Crystal, Symmetry, System, Method, Average DOS within approximately ±0.2 eV of the Fermi level [states/eV per atom]
VSe2, P63mc, on the lattice of VS2, PBEsol, 0.764